Q: What does r²SCAN+rVV10 give for a neutral C atom on Si's site in clean Si(001)-2×1, strained by −3.0% in its plane (2.22 nm² cell)?
A: The mean length of the C atom's bonds to the host (in the ninth atomic layer) is 1.98 Å.